Computed values

[r2SCAN+rVV10] AlBN2 (space group Pc), (010) surface, 11.3 Å film: valence band maximum below the vacuum level = 5.23 eV